Task: estimate the HSE06 on r2SCAN geometries result for an O atom (bonded to 2 In, 1 Ga and 1 Zn; to 2 In and 2 Zn without the defect; 2.20 Å from the defect) at an O vacancy (charge 0; the missing O was bonded to 2 In and 1 Ga; nearest metals In at 1.7 Å, In at 1.8 Å, Ga at 2.2 Å, Ga at 2.9 Å and In at 3.4 Å) in low-density non-crystalline InGaZnO$_4$ (mass density 5.24 g/cm³) (remark: such values missed their lab check; a learned potential made the glass).
Answer: ¹⁷O quadrupolar coupling constant C_Q -2.46 MHz